Simulation summary

According to transition-state theory on optB88-vdW//r²SCAN+rVV10, H2 adsorbed on a full inhibitor layer of diethyl sulfide (bound by Et2S → C2H5S* + C2H5*; 2.5 per nm²) on bare ruthenium(0001) (cell footprint 1.57 nm²) (remark: r2SCAN+rVV10 missed its lab check on layers' densities and losses; a bond of the adsorbed molecule is much longer than in the gas; the reference surface relaxed to a lower form) has a k$_B$ T² d ln k$_{des}$/dT for molecular desorption at 250 °C of 0.23 eV, a decadic logarithm of the molecular desorption rate constant in s⁻¹ at 150 °C of 11.7, a decadic logarithm of the molecular desorption rate constant in s⁻¹ at 250 °C of 12.3, a decadic logarithm of the molecular desorption rate constant in s⁻¹ at 350 °C of 12.6 and a decadic logarithm of the molecular desorption rate constant in s⁻¹ at 450 °C of 12.9.
According to transition-state theory on HSE06-D3(BJ)//r²SCAN+rVV10, GaCl3 adsorbed on a full inhibitor layer of aniline (bound by aniline + OH* → C6H6N* + H2O; 4.2 per nm²) on amorphous HfO2 with 6.7 OH per nm² (1.19 nm² cell) (remark: not checked against measurements; one patch of a glass that a learned potential made; with estimated vibrations) has a k$_B$ T² d ln k$_{des}$/dT for molecular desorption at 250 °C of 1.08 eV, a decadic logarithm of the molecular desorption rate constant in s⁻¹ at 150 °C of 5.3, a decadic logarithm of the molecular desorption rate constant in s⁻¹ at 250 °C of 7.8 and a decadic logarithm of the molecular desorption rate constant in s⁻¹ at 350 °C of 9.4.
At the transition-state theory on rev-vdW-DF2//r²SCAN+rVV10 level, bis(acetylacetonato)dicarbonylruthenium adsorbed on a full inhibitor layer of bis(dimethylamino)dimethylsilane (bound by SiMe2(NMe2)2 → SiC4H12N* + C2H6N*; 1.1 per nm²), less one molecule per cell, on TiN(100) (clean surface) (cell footprint 1.78 nm²) (remark: not checked against measurements; with estimated vibrations) shows a k$_B$ T² d ln k$_{des}$/dT for molecular desorption at 250 °C of 3.60 eV, a decadic logarithm of the molecular desorption rate constant in s⁻¹ at 150 °C of -20.8, a decadic logarithm of the molecular desorption rate constant in s⁻¹ at 250 °C of -12.6 and a decadic logarithm of the molecular desorption rate constant in s⁻¹ at 350 °C of -7.1.
According to transition-state theory on r²SCAN+rVV10, MoCl5 adsorbed on a full inhibitor layer of pinacolborane (bound by HBpin → BC6H12O2* + ½ H2; 2.7 per nm²), less one molecule per cell, on bare tungsten(110) (cell footprint 1.48 nm²) (remark: not checked against measurements; with estimated vibrations) has a k$_B$ T² d ln k$_{des}$/dT for molecular desorption at 400 °C of 6.58 eV, a log10(A$_{des}$ / s⁻¹) for molecular desorption at 400 °C of 18.7, a decadic logarithm of the molecular desorption rate constant in s⁻¹ at 250 °C of -44.7, a decadic logarithm of the molecular desorption rate constant in s⁻¹ at 400 °C of -30.6 and a decadic logarithm of the molecular desorption rate constant in s⁻¹ at 550 °C of -21.6.
According to transition-state theory on optB88-vdW//r²SCAN+rVV10, MoCl5 adsorbed on a full inhibitor layer of (dimethylamino)dimethyl(octyl)silane (bound by SiMe2(nOct)(NMe2) + H* → SiC10H23* + C2H7N; 2.8 per nm²) on amorphous SiO2 with 4.1 OH per nm² (1.45 nm² cell) (remark: not checked against measurements; one patch of a glass that a learned potential made; the slab has a lower form; with estimated vibrations) has a k$_B$ T² d ln k$_{des}$/dT for molecular desorption at 400 °C of 0.99 eV, a decadic logarithm of the molecular desorption rate constant in s⁻¹ at 250 °C of 6.9, a decadic logarithm of the molecular desorption rate constant in s⁻¹ at 400 °C of 9.1 and a decadic logarithm of the molecular desorption rate constant in s⁻¹ at 550 °C of 10.4.
According to transition-state theory on r²SCAN+rVV10, HfCl4 adsorbed on a full inhibitor layer of bis(dimethylamino)dimethylsilane (bound by SiMe2(NMe2)2 + H* → SiC4H12N* + C2H7N; 2.0 per nm²) on a-MoO$_3$ surface (4.1 OH nm⁻²) representing the native oxide of molybdenum (cell footprint 1.46 nm²) (remark: not checked against measurements; one patch of a glass that a learned potential made; with estimated vibrations) has a k$_B$ T² d ln k$_{des}$/dT for molecular desorption at 250 °C of 1.14 eV, a log10(A$_{des}$ / s⁻¹) for molecular desorption at 250 °C of 17.8, a decadic logarithm of the molecular desorption rate constant in s⁻¹ at 150 °C of 4.1, a decadic logarithm of the molecular desorption rate constant in s⁻¹ at 250 °C of 6.8 and a decadic logarithm of the molecular desorption rate constant in s⁻¹ at 350 °C of 8.5.
According to transition-state theory on HSE06-D3(BJ)//r²SCAN+rVV10, HfCl4 adsorbed on H/Ge(100)-(2×1) at one H per dimer atom (cell footprint 1.28 nm²) (remark: not checked against measurements) has a k$_B$ T² d ln k$_{des}$/dT for molecular desorption at 250 °C of 0.69 eV, a decadic logarithm of the molecular desorption rate constant in s⁻¹ at 150 °C of 8.1, a decadic logarithm of the molecular desorption rate constant in s⁻¹ at 250 °C of 9.7, a decadic logarithm of the molecular desorption rate constant in s⁻¹ at 350 °C of 10.7 and a decadic logarithm of the molecular desorption rate constant in s⁻¹ at 450 °C of 11.4.
At the transition-state theory on optB88-vdW//r²SCAN+rVV10 level, HfCl4 adsorbed on a full inhibitor layer of butanethiol (bound by BuSH → C4H9S* + ½ H2; 5.6 per nm²), less one molecule per cell, on bare copper(110) (cell footprint 1.08 nm²) (remark: not checked against measurements; with estimated vibrations) shows a k$_B$ T² d ln k$_{des}$/dT for molecular desorption at 250 °C of 0.52 eV, a decadic logarithm of the molecular desorption rate constant in s⁻¹ at 150 °C of 10.3, a decadic logarithm of the molecular desorption rate constant in s⁻¹ at 250 °C of 11.5 and a decadic logarithm of the molecular desorption rate constant in s⁻¹ at 350 °C of 12.3.